Computed values

compound; symmetry; theory; calculated Eg [eV]
tetragonal Cd4BiTeSBr; No. 119; DFT-PBEsol; 0.00
trigonal Sn2GeSi; No. 156; HSE03; 0.00
monoclinic AlInSSe2; No. 9; DFT (LDA); 1.34
Ni2CuIn; I4/mmm; DFT-HSE06; 0.00